Simulation summary

[HSE06-D3(BJ)//r²SCAN+rVV10] hydroxylated ZrO2(001) of the monoclinic phase, with 7.5 bridging OH groups per nm², reaction O-Ti(OiPr)3* + H2O → O-Ti(OH)(OiPr)2* + iPrOH (co-reactant's ligand exchange; following O-H* + Ti(OiPr)4 → O-Ti(OiPr)3* + iPrOH; the grafted Ti is bonded to two O and one OH of the surface), 1.07 nm² supercell (remark: r2SCAN+rVV10 missed its lab check on barriers; a lower path may exist; the barrier may be largely the molecule's release from another site): E(TS) − E(adsorbed reactants) = 1.56 eV, barrier height measured from the separated reactants = 0.72 eV, E(TS) − E(adsorbed products) = 1.37 eV
[r2SCAN meta-GGA] HfN (Fm-3m), Ta substituting for Hf at the cation-centred (111) coherent twin boundary (remark: not checked against measurements; the reference site may not be converged): segregation energy at the site closest to the fault plane (negative = bound) = -0.090 eV, Δγ per 1% of sites (dilute random solution estimate) = -1.2 mJ/m²
[RPBE + harmonic transition-state theory on rescaled rev-vdW-DF2 geometries and vibrations] outward diffusion of N at the ferromagnetic Co(0001) surface, the most weakly bound atom of an adsorbed layer of 10.5 N atoms/nm² (5 per cell), with the others left on the surface, from its most stable site up to 2.15 Å deep to that on the surface (remark: not checked against measurements; metastable, as a structure with another adatom moved lies lower; a lower route may have been missed): log10 k (k in s⁻¹) at 200 °C = 3.7, log10 k (k in s⁻¹) at 300 °C = 5.3, log10 k (k in s⁻¹) at 400 °C = 6.4
[ωB97X-V] transition state of the gas-phase ligand exchange Ru(acac)2(CO)2 + Al(CH3)3 → Ru(acac)(CH3)(CO)2 + Al(acac)(CH3)2, singlet path; acac: acetylacetonate: imaginary frequency magnitude = 127 cm-1, total Hirshfeld charge of the reactant 1 fragment = 0.29 e
[RPBE//rev-vdW-DF2] the reaction SiH2Cl2* → SiHCl2* + H* on Si-terminated CoSi2(111) precovered with 2.7 Me-amd per nm², 1.49 nm² cell, Me-amd: N,N'-dimethylacetamidinate (remark: the layer has a lower arrangement that the search missed; the reactant is unbound in this method, so this means little): forward barrier Ea,fwd, referenced to the adsorbed reactant = 0.41 eV
[RPBE at r²SCAN's lattice] wurtzite GaN, cadmium-fluorine pair (Cd(Ga)–F(N)), charge +1, Cs symmetry, atom: the defect's F, with 3 Ga and 1 Cd as neighbours: Einstein wavenumber ν̃_E in the stiffest direction with the remaining atoms held fixed = 284 cm-1
[r²SCAN+rVV10] (0001)-oriented α-Al2O3 with a hydroxylated surface (15.3 bridging OH sites/nm²), band of the bend of OH bonded to two Al (the 5th highest in wavenumber of 7 such; 2 modes per cell) at the reacting site before the step O-H* + (O)2MoF4* → (O)3MoF3* + HF (earlier: MoF6 binds at O-H and loses F as HF, then the grafted group loses F as HF to another O-H), cell area 1.4 nm² (remark: not checked against measurements; less sure, as it couples to atoms that were held): integrated IR absorption intensity per cell, polarised along the surface normal = 27 km/mol
[RPBE//r²SCAN+rVV10] CaF2(111) facet, reaction CaBr* + F* + HBr(g) → CaBr2* + HF(g) at a top Ca atom (originally bonded to 7 F), 1.52 nm² surface cell (remark: not checked against measurements; a state may be metastable): ΔE_uptake of the ligand = 0.13 eV